Computed values

MgGa6Sn (Amm2) / r²SCAN / imaginary dielectric function ε<sub>2</sub> (interband only) at 3 eV: 7.1 / imaginary dielectric function ε<sub>2</sub> (interband only) at 5 eV: 1.7
YRhZn intermetallic (Cmcm) / r²SCAN / imaginary dielectric function ε<sub>2</sub> (interband only) at 0.5 eV: 82 / imaginary dielectric function ε<sub>2</sub> (interband only) at 0.75 eV: 48 / imaginary dielectric function ε<sub>2</sub> (interband only) at 1 eV: 26 / imaginary dielectric function ε<sub>2</sub> (interband only) at 1.25 eV: 17 / imaginary dielectric function ε<sub>2</sub> (interband only) at 1.5 eV: 14 / imaginary dielectric function ε<sub>2</sub> (interband only) at 2 eV: 15
Sr3Fe2ScO9 (P-3m1) / r²SCAN+U / imaginary dielectric function ε<sub>2</sub> (interband only) at 3 eV: 6.4 / imaginary dielectric function ε<sub>2</sub> (interband only) at 5 eV: 1.1
Ba<sub>2</sub>Pd<sub>4</sub>In<sub>3</sub>Sn intermetallic (P-4m2) / r²SCAN / imaginary dielectric function ε<sub>2</sub> (interband only) at 3 eV: 6.1 / imaginary dielectric function ε<sub>2</sub> (interband only) at 5 eV: 4.6
Ca3PdIn3Ge2 (P-62m) / r²SCAN / imaginary dielectric function ε<sub>2</sub> (interband only) at 0.5 eV: 17 / imaginary dielectric function ε<sub>2</sub> (interband only) at 0.75 eV: 21 / imaginary dielectric function ε<sub>2</sub> (interband only) at 1 eV: 22 / imaginary dielectric function ε<sub>2</sub> (interband only) at 1.25 eV: 28 / imaginary dielectric function ε<sub>2</sub> (interband only) at 1.5 eV: 27 / imaginary dielectric function ε<sub>2</sub> (interband only) at 2 eV: 30
TaNi<sub>12</sub>Ge<sub>3</sub> (tantalum nickel germanide) (P4/mmm) / r²SCAN / imaginary dielectric function ε<sub>2</sub> (interband only) at 0.5 eV: 27 / imaginary dielectric function ε<sub>2</sub> (interband only) at 0.75 eV: 49 / imaginary dielectric function ε<sub>2</sub> (interband only) at 1 eV: 59 / imaginary dielectric function ε<sub>2</sub> (interband only) at 1.25 eV: 63 / imaginary dielectric function ε<sub>2</sub> (interband only) at 1.5 eV: 53 / imaginary dielectric function ε<sub>2</sub> (interband only) at 2 eV: 26
RuRh<sub>3</sub>Ga<sub>4</sub> intermetallic (P4/mmm) / r²SCAN / imaginary dielectric function ε<sub>2</sub> (interband only) at 3 eV: 13 / imaginary dielectric function ε<sub>2</sub> (interband only) at 5 eV: 4.7
SrMg<sub>4</sub>Ga<sub>2</sub> intermetallic (Cmmm) / r²SCAN / imaginary dielectric function ε<sub>2</sub> (interband only) at 0.5 eV: 49 / imaginary dielectric function ε<sub>2</sub> (interband only) at 0.75 eV: 39 / imaginary dielectric function ε<sub>2</sub> (interband only) at 1 eV: 29 / imaginary dielectric function ε<sub>2</sub> (interband only) at 1.25 eV: 23 / imaginary dielectric function ε<sub>2</sub> (interband only) at 1.5 eV: 22 / imaginary dielectric function ε<sub>2</sub> (interband only) at 2 eV: 20
DyMn2Si2 (I4/mmm) / r²SCAN / imaginary dielectric function ε<sub>2</sub> (interband only) at 3 eV: 13 / imaginary dielectric function ε<sub>2</sub> (interband only) at 5 eV: 8.0
AuSbAs<sub>2</sub> (C2/m) / r²SCAN / imaginary dielectric function ε<sub>2</sub> (interband only) at 3 eV: 15 / imaginary dielectric function ε<sub>2</sub> (interband only) at 5 eV: 6.1
Sr3Ir4Ga4 (I-43m) / r²SCAN / imaginary dielectric function ε<sub>2</sub> (interband only) at 0.5 eV: 73 / imaginary dielectric function ε<sub>2</sub> (interband only) at 0.75 eV: 43 / imaginary dielectric function ε<sub>2</sub> (interband only) at 1 eV: 38 / imaginary dielectric function ε<sub>2</sub> (interband only) at 1.25 eV: 24 / imaginary dielectric function ε<sub>2</sub> (interband only) at 1.5 eV: 17 / imaginary dielectric function ε<sub>2</sub> (interband only) at 2 eV: 9.8
BaMgRu<sub>2</sub>Ge<sub>2</sub> (barium magnesium ruthenium germanide) (P4mm) / r²SCAN / imaginary dielectric function ε<sub>2</sub> (interband only) at 3 eV: 8.3 / imaginary dielectric function ε<sub>2</sub> (interband only) at 5 eV: 9.3